With r²SCAN+rVV10, we obtain for a Cd(0001) coating on V-terminated V₂AlC(0001) a work of interfacial separation per unit area of 2.58 J/m², an adhesion energy Wad (capped at twice the metal's surface energy) of 0.92 J/m², a Young–Dupré contact angle of 0 degrees and an equilibrium interfacial distance d0 of 2.45 Å.

Calculations on P63/mmc Re(10-10) on I-4 Ni3P(100) with r²SCAN+rVV10 yield an interface separation energy of 4.58 J/m², a minimum interfacial distance of 2.27 Å and a work function difference (film minus the substrate) of 0.02 eV.